DFT results

We ran r2SCAN on Na at a substitutional site in diamond-cubic germanium in #227 (-3 charge state, Na relaxes to an interstitial-like position next to the vacated site) (remark: rough, as an atom is too loosely held to be harmonic) and found that its on-site force constant of Na (softest direction) is 2.1 eV/Å², its on-site force constant of Na (intermediate direction) is 2.1 eV/Å² and its on-site force constant of Na (stiffest direction) is 5.9 eV/Å². When interstitial Na in MgO in Fm-3m (charge +1) is calculated with PBEsol, the on-site force constant of Na (in any direction) is 18.3 eV/Å².